We ran HSE06 on r²SCAN geometries on a Ga atom (bonded to 5 O at 1.86 to 2.06 Å) in a-InGaZnO₄ (cooling rate 3 K/ps) (defect-free, quenched sample 7) (remark: such values missed their lab check; a learned potential made the glass) and found that its ⁷¹Ga quadrupole coupling constant (C_Q) is -10.9 MHz.